| Formula | System | Theory | Remark | Result |
|---|---|---|---|---|
| splitting of surface-bound C2H2 into surface-bound CHC and H on the Al/Rh-terminated (110) face of RhAl already carrying 15.8 adsorbed aluminum atoms per square nanometer | lateral cell area: 1.01 nm² | harmonic transition-state theory on RPBE//rev-vdW-DF2 | the surface itself rearranges | log10 k_fwd (s⁻¹) at 200 °C -2.5; log10 k_fwd (s⁻¹) at 300 °C 0.2; log10 k_fwd (s⁻¹) at 400 °C 2.2; log10 γ at 300 °C, γ = reaction probability per gas-surface collision -7.4 |
| amorphous oxide of In and Ga in the atomic ratio 1:1 | O atom (bonded to 2 In and 2 Ga; 2.69 Å from the defect) at an O vacancy holding one H (charge -1; as H on metal; the missing O was bonded to 1 In and 3 Ga; nearest metals In at 1.5 Å, Ga at 1.7 Å, Ga at 2.1 Å, Ga at 2.7 Å and Ga at 3.0 Å) | DFT (r2SCAN) | such values missed their lab check; a learned potential made the glass; metals trap two of the electrons, and in HSE06 such forms are almost never as stable as charge +1; includes a lasting rearrangement of the glass | ¹⁷O quadrupolar coupling constant C_Q -3.08 MHz; electric field gradient asymmetry parameter 0.15 |
| dried amorphous SiO2, with strained, exposed Si and 1.4 free OH per nm² | Ru atom (bonded to H and 10 C) of intact adsorbed (benzene)(1,3-cyclohexadiene)ruthenium, coverage 0.69 per nm² | HSE06 ΔSCF on r2SCAN+rVV10 geometries | not checked against measurements; one small patch, and a learned potential made the glass; the surface is metastable, as it has a lower form; less sure for a transition metal in a compound | core-level Ru 3d5/2 binding-energy shift (relative to Ru bonded to 10 C in gaseous Ru(C6H6)(chd)) 2.62 eV |
| HfO2/SiO2/(001) Si heterostructure | O atom (bonded to 1 Si at 1.69 Å and 2 Hf at 1.99 to 2.32 Å; 2.0 Å from the defect's centre; 0.3 Å into the amorphous SiO2 from the SiO2/HfO2 interface nearest the channel's upper face) at an O vacancy (charge 0; 0.5 Å into the amorphous SiO2 from the SiO2/HfO2 interface nearest the channel's upper face) in a stack | r2SCAN ΔSCF on HSE06 geometries | atoms' shifts narrowly missed their lab check; one small model of the interface; a final state kept from drawing electrons into an empty level; without the defect, a final state kept from drawing electrons into an empty level | O 1s core-level shift relative to the same atom in the defect-free structure 0.48 eV |
| the reaction Hf(NH3)Cl* → Hf(NH2)Cl* + H* on Hf/N-terminated HfN(100) | - | rev-vdW-DF2 | this method puts whole depositions too far uphill | reaction energy for separately adsorbed reactants and products -1.83 eV |
| hydroxylated α-Al2O3(0001), with 15.3 bridging OH per nm² | reaction O-H* + SiMeCl3 → O-SiMeCl2* + HCl (first ligand exchange), 1.37 nm² cell | transition-state theory on rev-vdW-DF2//r2SCAN+rVV10 | r2SCAN+rVV10 missed its lab check on barriers | log10 reaction rate (s⁻¹ per free site, from the gas, 1 Torr, 100 °C) -7.1; log10 reaction rate (s⁻¹ per free site, from the gas, 1 Torr, 200 °C) -5.5; log10 reaction rate (s⁻¹ per free site, from the gas, 1 Torr, 300 °C) -4.4; log10 reaction rate (s⁻¹ per free site, from the gas, 1 Torr, 400 °C) -3.6; base-10 log of the elementary-step rate constant, in s⁻¹, from the adsorbed initial state at 100 °C -1.1; base-10 log of the elementary-step rate constant, in s⁻¹, from the adsorbed initial state at 200 °C 1.7 |
| β-Si3N4 | C–Al defect pair (C_Si–Al_Si), total spin moment of 1 μB in the 0 charge state and 0 μB in the -1 charge state, with a metastable structure in the -1 charge state | DD-r2SCAN + one-dimensional multiphonon theory with HSE06 coupling | from an extrapolated curve; other routes probably dominate; such values missed their lab check badly, and real capture can be far faster | direct multiphonon hole capture cross-section at room temperature, charge state -1 4.9e-17 cm² |
| gaseous Nb(O)H | name: hydridooxoniobium | binary-encounter-Bethe (BEB) theory on G0W0 levels//ωB97X-D3(BJ) | not checked against measurements | peak total electron-impact ionisation cross-section 8.01 Å²; electron energy at the ionization cross section maximum 70 eV |
| gaseous Ti(CF3)4⁺ | doublet, in loosely held pieces, cation of: tetrakis(trifluoromethyl)titanium | ωB97X-D3(BJ) | DFT may falsely share the charge between the ion's pieces | net Hirshfeld charge on the Ti atom 0.51 e; Hirshfeld spin population on the Ti atom 0.75 |
| pristine monoclinic HfO2(001) | Si atom (bonded to 3 Cl and Si, and to 2 O of the surface) of intact adsorbed Si2Cl6, adsorbed at a surface density of 0.95 × 10¹⁴ per cm² | r2SCAN on r2SCAN+rVV10 geometries | the surface is metastable, as it has a lower form; at best metastable, as a reacted form is lower | Bader atomic charge q(Si) in the electronic ground state 2.77 e; Bader atomic charge q(Si) in the core-hole final state, hole charge counted 1.97 e; Bader electrons gained by the adsorbate upon core-hole creation (overestimates the charge transfer) 0.43 |
| MoH2(EtCp)2 adsorbed on Mo(110) precovered with 9.1 H per nm² | lateral cell area: 1.75 nm² | optB88-vdW//rev-vdW-DF2 | the same calculation in rev-vdW-DF2 missed its lab check on clean surfaces; an adsorbate's ring lies on the surface, and has nearly left its metal; it may split as it lands | weakening of adsorption relative to the clean surface (positive if weaker) 0.36 eV |
| short-circuited Pd(111)/HfO2(001)/Pd(111) capacitor with a polar Pca2_1 film | single-domain film of 8 cation layers, sharp interfaces, fcc Pd electrodes strained to the film lattice, P relative to cubic fluorite | PBEsol on r2SCAN+rVV10 geometries | the same calculation in r2SCAN+rVV10 missed its lab check; the electrode is strained by up to 5.3%; an electrode reconstructed; includes any change in the interface's bonding | electron barrier with polarization pointing away from the electrode minus that with it pointing toward the electrode -0.71 eV |
| single Fe atom on free-standing monolayer 1H-MoSe2 with a V_MoSe3 vacancy complex (one Mo and three neighbouring Se, cut from the upper face) | - | RPBE on r2SCAN+rVV10 geometries | the same calculation in r2SCAN+rVV10 missed its lab check | binding strength at the deepest site, measured from the isolated atom (positive if bound) 4.58 eV; transition-state energy for penetration relative to the free atom -4.34 eV; most favorable site energy, adatom on the perfect sheet as reference -3.41 eV; transition-state energy of through-layer migration, adatom on the pristine layer as reference -3.17 eV |
| interstitial C at the coincidence interface of RuAl(110) with O-terminated α-quartz SiO2(0001) | area per solute 1.26 nm², supercell with 10:6 surface cells, rotation angle 0°, in-plane strains in SiO2 of 1.1% and -1% | DFT (r2SCAN) | not checked against measurements; an idealized interface, with no sites tried inside the SiO2; the partner has distorted; may not be fully relaxed; the host has moments that may be an artifact; the interface was relaxed in a higher electronic state; the conductor would break within itself first; the fracture surfaces are metastable; the bare oxygen-rich face may have a lower form | fracture-surface segregation energy of an interstitial solute relative to bulk RuAl, solute on the RuAl side (negative if bound) -0.97 eV |
| one calcium atom on free-standing graphene with a six-atom hole (one ring) whose 6 rim atoms each carry one fluorine atom | - | r2SCAN+rVV10 | this method missed its lab check; a lower state that displaces an atom of the sheet isn't counted | binding strength at the deepest site, measured from the isolated atom (positive if bound) 2.27 eV; energy at the most stable site relative to bulk Ca -0.04 eV; most favorable site energy, adatom on the perfect sheet as reference -1.08 eV |
| amorphous indium gallium zinc oxide with an atomic ratio of In:Ga:Zn = 5:1:6 | Zn atom (bonded to 4 O; 2.57 Å from the defect) at interstitial H (charge -1; as a hydroxyl; nearest metals Zn at 2.5 Å, Zn at 2.6 Å, Ga at 2.7 Å, In at 2.7 Å and In at 2.8 Å) | DFT (r2SCAN) | such values missed their lab check; a learned potential made the glass; it may ionize in a larger cell; metals trap two of the electrons, and in HSE06 such forms are almost never as stable as charge +1; includes a lasting rearrangement of the glass | ⁶⁷Zn quadrupolar coupling constant C_Q -16.2 MHz; electric field gradient asymmetry parameter 0.60 |